DFT results

| compound | symmetry | functional | result |
|---|---|---|---|
| GaVSe4 | Cmmm | DFT (PBEsol) | D_calc 5.617 g cm⁻³; nearest-neighbor distance averaged over all atoms 2.451 angstrom; lattice parameter a 8.267 angstrom; b-axis lattice constant 8.689 angstrom; unit-cell edge length c 3.593 angstrom; mean bond length between the Se site and its 3 nearest neighbours 2.492 angstrom |
| ZrSn3S8 | R-3m | DFT (PBE) | calculated direct band gap 0.652 eV |